Computed values

With PET-OMat-S (machine-learned potential), we obtain for Sc6Al3InN10 [Amm2] (remark: doubtful: the cell and its end members may not have kept one structure) an energy of mixing from Sc3In2N5 and Sc3Al2N5 in the I4/mmm structure of 13.08 meV/atom.